Simulation summary

[RPBE//r²SCAN+rVV10] initially clean Cu(110) after adsorption of 22.3 F atoms per nm², in-plane supercell area: 0.72 nm2 (remark: a rebuilt layer, which a real surface needn't reach; r2SCAN+rVV10 missed its lab check on level shifts): WF = 6.18 eV, Δφ vs. the unmodified surface = 1.89 eV
[LAK on r²SCAN geometries] amorphous InGaZnO4 generated with a cooling rate of 270 K/ps, O atom (bonded to 3 In; to 3 In and 1 Zn without the defect; 3.34 Å from the defect) at interstitial H (charge +1; as a hydroxyl; nearest metals Ga at 2.5 Å, In at 2.7 Å, Zn at 3.0 Å, In at 3.2 Å and Ga at 3.6 Å) (remark: such values missed their lab check; a learned potential made the glass): electric quadrupole coupling constant C_Q of the O-17 nucleus = 3.00 MHz
[detailed balance with unit sticking on rev-vdW-DF2] SiH2Cl2 adsorbed on Si-terminated MnP-type RhSi(011) (axes b < a < c) (remark: this method missed its lab check on binding energies; some starts fell apart, so it may be short-lived): log10(k_des/s⁻¹) at 200 °C = 11.2, log10(k_des/s⁻¹) at 300 °C = 11.9, log10(k_des/s⁻¹) at 400 °C = 12.3
[r²SCAN+rVV10//rev-vdW-DF2] reaction TiH(N(CH3)2)2Cl* → Ti(N(CH3)2)2Cl* + H* on Al-terminated Al3Ti(110) (remark: the same calculation in rev-vdW-DF2 missed its lab check; may include the slab's own magnetism): reaction barrier measured from the adsorbed reactant = 0.76 eV
[CCSD(T)//ωB97X-D3(BJ)] gaseous V(SiH3)Cl3, name: trichloro(silyl)vanadium (remark: not checked against measurements): ionization energy (adiabatic, cation rearranged) = 7.67 eV, vertical electron affinity = 2.83 eV, EA_adiab = 3.41 eV
[harmonic transition-state theory on r²SCAN+rVV10//rev-vdW-DF2] the reaction CH2C* → CHC* + H* on N-terminated ε-TaN(10-11) (remark: the same calculation in rev-vdW-DF2 missed its lab check on barriers): log10 k_fwd (s⁻¹) at 200 °C = 8.1, log10 k_fwd (s⁻¹) at 300 °C = 8.9, log10 k_fwd (s⁻¹) at 400 °C = 9.5, log10 of the reverse rate coefficient in s⁻¹ per surface site at 300 °C, for unit coverages of the reacting species = 3.2
[transition-state theory on ωB97M-V//PBE0-D3(BJ)] the gas-phase reaction Ta(NEt2)5 + NH3 → Ta(NH2)(NEt2)4 + HNEt2 (remark: not checked against measurements; the barrier from the reactants' complex may be much higher): log10 of the pseudo-first-order rate constant in s⁻¹ at 100 Pa of co-reactant and 200 °C = -2.6, log10 of the pseudo-first-order rate constant in s⁻¹ at 100 Pa of co-reactant and 300 °C = -1.8, log10 of the pseudo-first-order rate constant in s⁻¹ at 100 Pa of co-reactant and 400 °C = -1.3
[LAK with a full core hole on r²SCAN geometries] amorphous In-Ga-Zn-O (In:Ga:Zn = 2:1:2), O atom (neighbours Ga at 1.92 Å (which has 5 O), Zn at 2.00 Å (4 O), In at 2.04 Å (5 O)), pristine structure from quench run 2, 1 eV line broadening, absolute energy scale set by the measured peak of ZnO (remark: such values missed their lab check; a learned potential made the glass): photon energy at which the O K-edge absorption cross section first reaches 0.25 Mb = 531.34 eV, centre of gravity of the oxygen K-edge X-ray absorption spectrum over 528–548 eV = 538.67 eV, O K-edge XANES peak energy (peak 1 of 4) = 534.2 eV, O K-edge absorption peak energy (2nd of 4 peaks) = 537.8 eV, O K-edge XANES peak position (peak 3 of 4) = 540.1 eV, energy of the 4th of 4 peaks in the oxygen K-edge X-ray absorption spectrum = 544.6 eV
[r2SCAN meta-GGA] Mo-Mo contact between bcc (110) faces with interfacial B at 12.5 at/nm², stack given from the bottom upwards, close-packed rows aligned (remark: an idealized interface): net Bader charge per unit area of the B = -10.5 e/nm²
[PBEsol + Boltzmann transport with a constant relaxation time] Cs4Au7Sn2 [R-3m], cell and coordinates from the r²SCAN meta-GGA (remark: the same calculation in r2SCAN missed its lab check on Hall coefficients for a constant mean free path; a component's sign depends on the scattering that is assumed): ordinary low-field Hall coefficient R_H for B ∥ a at 295 K (negative for electrons) = -1.52 ×10⁻¹⁰ m³/C, weak-field ordinary Hall constant at 295 K for a c-axis field (positive if hole-like) = -27.1 ×10⁻¹⁰ m³/C, orientationally averaged weak-field ordinary Hall coefficient at 295 K = -10.0 ×10⁻¹⁰ m³/C
[r²SCAN+rVV10] benzene adsorbed on hydroxylated monoclinic HfO2(-111), with 2.3 terminal OH and 2.3 bridging OH per nm², coverage 0.76 × 10¹⁴ cm⁻², molecular state: net Bader charge of the adsorbate = 0.04 e, vacuum energy level shift on adsorption = -0.17 eV
[HSE06 hybrid DFT] dangling bond on a silicon atom with two Si and one O nearest neighbors, in the vicinity of the HfO2/Si(001) interface, 0.6 Å into the Si from interface 2, the lower (001) face of Si against HfO2, total charge 0, reaction: Si-H + H′2 → Si-H′ + HH′ (remark: one path at one site in one model; this method missed its lab check): transition-state energy E_TS referenced to the isolated neutral passivated dangling bond and H2(g) = 2.20 eV
[r2SCAN meta-GGA] N vacancy near the interface of Si3N4 on the polar faces of Al0.25Ga0.75N, Al0.25Ga0.75N (000-1) N-face against Si3N4, interface 2, 0.8 Å into Al0.25Ga0.75N, site bonded to 3 Ga + 1 Si (remark: one site in one model; one charge is only metastable; the same calculation in HSE06 missed its lab check): thermodynamic charge-state transition energy (+2/+1) from the valence band top of Al0.25Ga0.75N = -0.14 eV, thermodynamic charge-state transition energy (-1/-2) from the valence band top of Al0.25Ga0.75N = 3.58 eV
[r²SCAN+rVV10] free-standing α-Al2O3(0001) thin film (corundum, R-3c, 8 cation layers), 1 O removed from each face of the 20 Å² slab cell with 2 F added for each one, indexed using cell edges of 4.8, 4.8 and 13.0 Å (remark: not checked against measurements; the k-mesh can miss a band edge): average bulk-based EA of the two surfaces = 3.38 eV
[transition-state theory on HSE06-D3(BJ)//r²SCAN+rVV10] clean Si(001)-(2×1) with one Ge atom in the nearest equivalent top-layer site not bonded to the reaction site, reaction SiH2Cl2(g) → SiHCl2* + H* (dissociative adsorption) at the two atoms of one dimer (bare Si and bare Si), 2.36 nm² simulation cell (remark: r2SCAN+rVV10 missed its lab check on barriers): log10 of the reaction rate per free site in s⁻¹ from the gas at 1 Torr and 400 °C = 3.6, log10 of the reaction rate per free site in s⁻¹ from the gas at 1 Torr and 600 °C = 3.1, log10 of the reaction rate per free site in s⁻¹ from the gas at 1 Torr and 800 °C = 2.9, log10 of the reaction rate per free site in s⁻¹ from the gas at 1 Torr and 1000 °C = 2.7, log10 of the surface reaction rate constant in s⁻¹, starting from the adsorbed state, at 400 °C = 10.0, log10 of the surface reaction rate constant in s⁻¹, starting from the adsorbed state, at 600 °C = 10.5
[r²SCAN-D4/SMD//B3LYP-D4] the aqueous cleavage of the Ge-H bond of GeH(SiH3)(OH)-H (a cluster model of SiGe) by F⁻, 3 further explicit waters, etchant at 1 mol/L, associative path (remark: this method missed its lab check; rough, as its top isn't a saddle; ωB97M-V's barriers for Ge and SiGe are far above those from measured etch rates): overall free-energy barrier ΔG‡ (25 °C, largest climb from the reactants or any earlier minimum) = 136.5 kJ/mol, log10 of the Eyring rate constant per bond (s⁻¹) at 25 °C and 1 M etchant = -11.1